First-principles data

formula & system & method & remark & initial-state Zn 1s core-level binding energy shift relative to the Zn average in the defect-free film [eV] & initial-state chemical shift of the Zn 1s XPS binding energy from the same atom's defect-free value [eV] \\
\hline
amorphous InGaZnO4 & Zn atom (bonded to 3 O and 1 H; to 4 O without the defect; 1.88 Å from the defect) at an O vacancy holding one H (charge +1; as H on metal; the missing O was bonded to 1 In, 2 Ga and 1 Zn; nearest metals Ga at 1.9 Å, Zn at 2.1 Å, In at 2.3 Å, Ga at 2.5 Å and Ga at 2.9 Å) & DFT (r2SCAN) & not checked against measurements; a learned potential made the glass; without the cell's charged background, about 0.2 eV higher per unit of positive charge; with the core hole its sign may differ & 0.63 & 0.67 \\